Computed values

compound, system, theory, remark, result
amorphous gallium-zinc oxide (1:2 Ga:Zn), "Zn atom (bonded to 4 O at 1.89 to 2.02 Å) (the lower in coupling of 2 such), defect-free, quenched sample 7", HSE06 on r²SCAN geometries, such values missed their lab check; a learned potential made the glass, ⁶⁷Zn quadrupolar coupling constant C_Q -20.3 MHz
amorphous phase of In-Ga-Zn-O with 1:2:1 cation stoichiometry, "Zn atom (bonded to 5 O; to 4 O without the defect; 3.60 Å from the defect) at interstitial H (charge -1; as a hydroxyl; nearest metals Ga at 2.5 Å, Ga at 2.5 Å, Ga at 2.8 Å, In at 2.8 Å and In at 3.0 Å)", LAK on r²SCAN geometries, "such values missed their lab check; a learned potential made the glass; it may ionize in a larger cell; metals trap two of the electrons, and in HSE06 such forms are almost never as stable as charge +1; includes a lasting rearrangement of the glass", ⁶⁷Zn quadrupolar coupling constant C_Q 19.1 MHz
amorphous In-Zn oxide (In:Zn = 1:2), "Zn atom (bonded to 4 O at 1.94 to 2.04 Å), defect-free, quenched sample 6", r2SCAN, "such values missed their lab check; a learned potential made the glass; the sign means little, as η is near 1", ⁶⁷Zn quadrupolar coupling constant C_Q -19.1 MHz; quadrupolar asymmetry parameter ηQ 1
amorphous In-Ga-Zn oxide (In:Ga:Zn = 5:1:6), "Zn atom (bonded to 5 O; 3.63 Å from the defect) at an O vacancy holding one H (charge -1; as H on metal; the missing O was bonded to 1 In, 1 Ga and 2 Zn; nearest metals Ga at 1.5 Å, Zn at 1.9 Å, In at 2.0 Å, Zn at 2.7 Å and Zn at 2.8 Å)", LAK on r²SCAN geometries, "such values missed their lab check; a learned potential made the glass; it may ionize in a larger cell; metals trap two of the electrons, and in HSE06 such forms are almost never as stable as charge +1; the sign means little, as η is near 1", ⁶⁷Zn quadrupolar coupling constant C_Q 8.4 MHz